DFT results

Compound	Symmetry	Case	Theory	Remark	Result	experiment
cubic silver oxide	Pn-3m, no. 224	non-spin-polarized	r2SCAN	-	formation energy from the elements -0.1 eV/atom	Ag2O (Pn-3m): formation enthalpy = -0.1056 eV/atom (298 K)
Y4Ni3Zn	Pm	(20-1) surface, no spin	r2SCAN	-	E_surf 1.2 J/m^2	-
Li5Pd3	Cmmm	-	r2SCAN	-	modulus of rigidity 22 GPa; Young modulus 59 GPa	-
petedunnite (CaO6Si2Zn)	C2/c, no. 15	gap: G0W0	the Bethe-Salpeter equation (on r²SCAN's bands)	-	E_b^BSE (lowest singlet exciton) 0.680 eV; splitting between the lowest singlet and the lowest bright exciton 294 meV; splitting between the lowest singlet and the first non-dark singlet 294 meV; total oscillator strength density of the lowest-lying bright exciton 0.73 per nm³; oscillator strength of the first bright exciton along its strongest polarization direction 2.2 per nm³	-
Zn2TiO4	Imma	interstitial Al	r²SCAN, against HSE06's band edges	-	depth ΔE of the deepest defect level from the closer of E_c and E_v 0.48 eV	-
Cd4SSeTe2	I-4, no. 82	neutral Cd vacancy, Cd-rich	r²SCAN+rVV10	-	E_form 2.9 eV	-
AgHfRbTe3 (10-1) surface	P21/m, no. 11	-	r²SCAN+rVV10	-	E_surf 0.3 J/m^2	-
double perovskite Ba2NbO6Sc (100) surface	-	-	r²SCAN+rVV10	from the mean of two faces 2.3 eV apart	E_vac − E_CBM (semilocal DFT) 1.85 eV; semilocal ionization energy 5.08 eV	-
SSb2Se2	R-3m, no. 166	-	r²SCAN+rVV10	-	D_calc 5.50 g/cm3; signed distance to the hull of all other phases (positive above) 24 meV per atom; E_coh 3.09 eV/atom	-
PbZrO4	Cmmm	-	r²SCAN+rVV10	-	volume per atom 13 Å3/atom	-
Ti5N2	C2/c	(310) surface	PBEsol	-	electron work function 3.7 eV	-
BaK (0001) surface	R-3m, no. 166	-	r2SCAN	-	electron work function 2.3 eV	-
La2N2S	C2/c, no. 15	-	HSE06	-	theoretical smallest valence-to-conduction band separation at the same k-point 1.38 eV; theoretical band-gap energy (incl. SOC) 1.25 eV	-
Cd2Li2O3	R-3m, no. 166	-	r2SCAN	-	modulus of rigidity 55 GPa; Young modulus 142 GPa	-
BaCaO2	Pnma, no. 62	-	r2SCAN	-	net magnetization 0.0 μB per atom	-
Ag2Au2Ba5 (110) surface	Cmce, no. 64	-	r2SCAN	-	electron work function 2.3 eV	-